Formula & Symmetry & Functional & Remark & Result \\
\hline
InAl$_3$As$_3$Sb & P3m1 & BEEF-vdW & - & elastic constant C$_{33}$ 120.4 GPa; elastic constant C$_{44}$ 25.22 GPa; Poisson's ratio (Hill) 0.261; estimated Vickers hardness (empirical correlation) 4.720 GPa; polycrystalline P-wave velocity 4.805 km/s; speed of sound (shear waves, polycrystal) 2.734 km/s \\
Li$_2$ZnSnS$_4$ & I$\bar{4}$2m & DFT-PBEsol & - & elastic constant C$_{33}$ 57.32 GPa; elastic constant C$_{44}$ 21.18 GPa; Poisson's ratio (Hill) 0.319; polycrystalline P-wave velocity 4.632 km/s; speed of sound (shear waves, polycrystal) 2.388 km/s; elastic-constant Debye temperature T$_D$ 289.7 K \\
Y$_3$Sc$_2$GaN$_6$ & P4/mmm & HSE12 & - & elastic constant C$_{33}$ 363.7 GPa; elastic constant C$_{44}$ 147.5 GPa; Poisson's ratio (Hill) 0.206; polycrystalline P-wave velocity 8.243 km/s; speed of sound (shear waves, polycrystal) 5.017 km/s; elastic-constant Debye temperature T$_D$ 705.8 K \\
Zr$_3$TaV$_4$Ge$_4$ & I4mm & DFT-HSE06 & - & elastic constant C$_{33}$ 344.0 GPa; elastic constant C$_{44}$ 106.9 GPa; Poisson's ratio (Hill) 0.286; polycrystalline P-wave velocity 5.994 km/s; speed of sound (shear waves, polycrystal) 3.281 km/s; elastic-constant Debye temperature T$_D$ 430.3 K \\
HgSbP & Cm & rVV10 & doubtful: it relaxed to a cell whose proportions differ from the given one's by over 8% & elastic constant C$_{33}$ 15.13 GPa; elastic constant C$_{44}$ 6.11 GPa; Poisson's ratio (Hill) 0.304; polycrystalline P-wave velocity 2.251 km/s; speed of sound (shear waves, polycrystal) 1.195 km/s; elastic-constant Debye temperature T$_D$ 129.0 K \\
Y2TeS & P63/mmc & DFT-PBEsol & - & elastic constant C$_{33}$ 140.5 GPa; elastic constant C$_{44}$ 74.68 GPa; Poisson's ratio (Hill) 0.262; polycrystalline P-wave velocity 5.019 km/s; speed of sound (shear waves, polycrystal) 2.850 km/s; elastic-constant Debye temperature T$_D$ 327.5 K \\
MoCuAl$_4$ & P4/mmm & DFT-PBEsol & - & elastic constant C$_{33}$ 158.7 GPa; elastic constant C$_{44}$ 54.68 GPa; direction-averaged ω$_p$ 4.438 eV; in-plane Drude plasma frequency 4.409 eV; Drude ħω_p (c-axis component) 4.495 eV; ρ × λ (directional average) 14.80 10⁻¹⁶ Ω m² \\
ReSTe & P$\bar{6}$m2 & rVV10 & - & elastic constant C$_{33}$ 54.65 GPa; elastic constant C$_{44}$ 14.83 GPa; Poisson's ratio (Hill) 0.336 \\
YPdAgGe$_2$ & I$\bar{4}$m2 & DFT-HSE06 & - & elastic constant C$_{33}$ 172.5 GPa; elastic constant C$_{44}$ 46.45 GPa; Poisson's ratio (Hill) 0.325; polycrystalline P-wave velocity 4.576 km/s; speed of sound (shear waves, polycrystal) 2.328 km/s; elastic-constant Debye temperature T$_D$ 292.1 K \\
RhCo2Al4 & R-3m & DFT-PBEsol & - & elastic constant C$_{33}$ 281.5 GPa; elastic constant C$_{44}$ 79.91 GPa; Poisson's ratio (Hill) 0.262; polycrystalline P-wave velocity 6.913 km/s; speed of sound (shear waves, polycrystal) 3.924 km/s; elastic-constant Debye temperature T$_D$ 549.0 K \\
SrMg2Lu & P4/mmm & DFT-PBEsol & - & elastic constant C$_{33}$ 40.56 GPa; elastic constant C$_{44}$ 27.05 GPa; direction-averaged ω$_p$ 3.770 eV; in-plane Drude plasma frequency 4.093 eV; Drude ħω_p (c-axis component) 3.022 eV; ρ × λ (directional average) 12.77 10⁻¹⁶ Ω m² \\
K$_5$AuBi$_2$ & R$\bar{3}$m & DFT-PBEsol & - & elastic constant C$_{33}$ 39.67 GPa; elastic constant C$_{44}$ 1.74 GPa; Poisson's ratio (Hill) 0.348 \\
AlGa3O4F4 & P-6m2 & DFT-HSE06 & - & elastic constant C$_{33}$ 420.4 GPa; elastic constant C$_{44}$ 55.19 GPa; Poisson's ratio (Hill) 0.314; polycrystalline P-wave velocity 7.601 km/s; speed of sound (shear waves, polycrystal) 3.956 km/s; elastic-constant Debye temperature T$_D$ 586.5 K \\
YCu$_2$P$_2$ & P$\bar{3}$m1 & DFT-PBEsol & - & elastic constant C$_{33}$ 188.5 GPa; elastic constant C$_{44}$ 34.03 GPa; direction-averaged ω$_p$ 5.005 eV; in-plane Drude plasma frequency 5.025 eV; Drude ħω_p (c-axis component) 4.967 eV; ρ × λ (directional average) 12.11 10⁻¹⁶ Ω m² \\
Sc$_2$WB$_6$ & P6/mmm & DFT-PBEsol & - & elastic constant C$_{33}$ 424.7 GPa; elastic constant C$_{44}$ 257.4 GPa; Poisson's ratio (Hill) 0.134; polycrystalline P-wave velocity 9.163 km/s; speed of sound (shear waves, polycrystal) 5.956 km/s; elastic-constant Debye temperature T$_D$ 931.2 K \\
Ti$_4$WNi$_3$ & P4/mmm & DFT-PBEsol & - & elastic constant C$_{33}$ 227.8 GPa; elastic constant C$_{44}$ 59.91 GPa; Poisson's ratio (Hill) 0.363; polycrystalline P-wave velocity 5.464 km/s; speed of sound (shear waves, polycrystal) 2.530 km/s; elastic-constant Debye temperature T$_D$ 354.2 K \\
Al$_7$P$_3$AsSb$_3$ & R3m & DFT-PBEsol & - & elastic constant C$_{33}$ 133.7 GPa; elastic constant C$_{44}$ 30.51 GPa; Poisson's ratio (Hill) 0.274; estimated Vickers hardness (empirical correlation) 5.381 GPa; polycrystalline P-wave velocity 5.697 km/s; speed of sound (shear waves, polycrystal) 3.181 km/s \\
MgNb$_2$B$_6$ & P6/mmm & HSEsol & - & elastic constant C$_{33}$ 502.3 GPa; elastic constant C$_{44}$ 254.1 GPa; Poisson's ratio (Hill) 0.136; polycrystalline P-wave velocity 10.39 km/s; speed of sound (shear waves, polycrystal) 6.744 km/s; elastic-constant Debye temperature T$_D$ 1060 K \\
MoPd$_2$Au$_2$ & P$\bar{3}$m1 & DFT-PBEsol & - & elastic constant C$_{33}$ 276.7 GPa; elastic constant C$_{44}$ 34.28 GPa; Poisson's ratio (Hill) 0.407; polycrystalline P-wave velocity 4.079 km/s; speed of sound (shear waves, polycrystal) 1.615 km/s; elastic-constant Debye temperature T$_D$ 217.7 K \\
VAgAl$_2$ & P4/mmm & DFT-PBEsol & - & elastic constant C$_{33}$ 172.6 GPa; elastic constant C$_{44}$ 62.38 GPa; direction-averaged ω$_p$ 3.845 eV; in-plane Drude plasma frequency 3.955 eV; Drude ħω_p (c-axis component) 3.612 eV; ρ × λ (directional average) 17.13 10⁻¹⁶ Ω m² \\
MAX-phase Zr$_2$GaC & - & DFT-PBEsol & - & elastic constant C$_{33}$ 236.0 GPa; elastic constant C$_{44}$ 87.19 GPa; Poisson's ratio (Hill) 0.224; polycrystalline P-wave velocity 6.294 km/s; speed of sound (shear waves, polycrystal) 3.753 km/s; elastic-constant Debye temperature T$_D$ 484.8 K \\
YRh$_3$P & I4mm & DFT-HSE06 & - & elastic constant C$_{33}$ 230.7 GPa; elastic constant C$_{44}$ 38.96 GPa; Poisson's ratio (Hill) 0.383; polycrystalline P-wave velocity 5.203 km/s; speed of sound (shear waves, polycrystal) 2.265 km/s; elastic-constant Debye temperature T$_D$ 301.1 K \\
RbZnAs & P$\bar{6}$m2 & DFT-PBEsol & - & elastic constant C$_{33}$ 48.41 GPa; elastic constant C$_{44}$ 13.70 GPa; Poisson's ratio (Hill) 0.226; polycrystalline P-wave velocity 3.795 km/s; speed of sound (shear waves, polycrystal) 2.258 km/s; elastic-constant Debye temperature T$_D$ 246.1 K \\
RbCd2BO3Cl2 & R32 & DFT-PBEsol & - & elastic constant C$_{33}$ 19.86 GPa; elastic constant C$_{44}$ 4.39 GPa; max. Γ phonon freq. (computed cell) 1232 cm-1; Poisson's ratio (Hill) 0.335; polycrystalline P-wave velocity 3.256 km/s; speed of sound (shear waves, polycrystal) 1.622 km/s \\
La6Sn3O2 & I4/mmm & DFT-PBEsol & - & elastic constant C$_{33}$ 117.8 GPa; elastic constant C$_{44}$ 27.34 GPa; Poisson's ratio (Hill) 0.294; polycrystalline P-wave velocity 3.982 km/s; speed of sound (shear waves, polycrystal) 2.150 km/s; elastic-constant Debye temperature T$_D$ 235.0 K \\
PtRh5 & P-62m & DFT-PBEsol & - & elastic constant C$_{33}$ 461.9 GPa; elastic constant C$_{44}$ 79.76 GPa; direction-averaged ω$_p$ 7.684 eV; in-plane Drude plasma frequency 7.186 eV; Drude ħω_p (c-axis component) 8.593 eV; ρ × λ (directional average) 3.826 10⁻¹⁶ Ω m² \\
CaY2Ru & P4/mmm & DFT-PBEsol & - & elastic constant C$_{33}$ 68.16 GPa; elastic constant C$_{44}$ 18.29 GPa; direction-averaged ω$_p$ 3.082 eV; in-plane Drude plasma frequency 2.756 eV; Drude ħω_p (c-axis component) 3.648 eV; ρ × λ (directional average) 21.72 10⁻¹⁶ Ω m² \\
Cd$_2$HgZnTe$_4$ & P3m1 & DFT-PBEsol & - & elastic constant C$_{33}$ 76.50 GPa; elastic constant C$_{44}$ 13.25 GPa; Poisson's ratio (Hill) 0.339; polycrystalline P-wave velocity 3.157 km/s; speed of sound (shear waves, polycrystal) 1.559 km/s; elastic-constant Debye temperature T$_D$ 163.1 K \\
BaSnN$_2$ & I$\bar{4}$2d & DFT-PBEsol & - & elastic constant C$_{33}$ 79.48 GPa; elastic constant C$_{44}$ 42.02 GPa; Poisson's ratio (Hill) 0.335; polycrystalline P-wave velocity 4.463 km/s; speed of sound (shear waves, polycrystal) 2.226 km/s; elastic-constant Debye temperature T$_D$ 283.1 K \\
Sr3Ag2Mg2P4 & P-3m1 & DFT-HSE06 & - & elastic constant C$_{33}$ 90.77 GPa; elastic constant C$_{44}$ 38.59 GPa; Poisson's ratio (Hill) 0.219; polycrystalline P-wave velocity 5.194 km/s; speed of sound (shear waves, polycrystal) 3.115 km/s; elastic-constant Debye temperature T$_D$ 358.8 K \\
ScNi & R-3m & DFT-PBEsol & - & elastic constant C$_{33}$ 188.3 GPa; elastic constant C$_{44}$ 49.00 GPa; Poisson's ratio (Hill) 0.316; polycrystalline P-wave velocity 5.748 km/s; speed of sound (shear waves, polycrystal) 2.984 km/s; elastic-constant Debye temperature T$_D$ 401.1 K \\
HfNb$_3$CN$_3$ & P3m1 & DFT-PBEsol & - & elastic constant C$_{33}$ 608.3 GPa; elastic constant C$_{44}$ 140.4 GPa; Poisson's ratio (Hill) 0.270; polycrystalline P-wave velocity 7.434 km/s; speed of sound (shear waves, polycrystal) 4.171 km/s; elastic-constant Debye temperature T$_D$ 625.2 K \\